DFT results

crystal	functional	remark	computed insulator gap [eV]
amorphous Nd2O3–3C-SiC interface	dielectric-dependent PBE0	a learned potential made the glass; this method failed its lab check; 4f levels left out	4.953